GGA-PBEsol run on ordered AlP₀.₂₅As₀.₇₅ (R3m), +2% biaxial strain in the (0001) plane, other dimensions held finished: strain-induced change in total energy = 9.769 meV per atom, half-trace of the in-plane stress tensor (compression negative) = 3.425 GPa
PET-OMAD-S (machine-learned potential) run on InAlSb2 (P-4m2), +2% biaxial strain in the (001) plane, other dimensions held finished: strain-induced change in total energy = 8.294 meV per atom, half-trace of the in-plane stress tensor (compression negative) = 1.960 GPa